Calculated properties

Calculations on the reaction Si-O + H2 → Si-H + H-O of one molecule with one Si-O bond in amorphous SiOₓ with x = 1.5 (modelled as Si44O66) (at one 1.62 Å bond picked as typical, with the attacked Si bonded to 3 O and 1 Si, and the leaving O to 2 Si at an angle of 148° to the bond, in the product) with r2SCAN+rVV10 (remark: the glass is a bond-switching model) yield a Bader charge of the attacked Si of 2.49 e, a Bader charge of the leaving O of -1.46 e, a Bader charge of the molecule's attacking H of -0.64 e and a Bader charge of the transferred H of 0.65 e.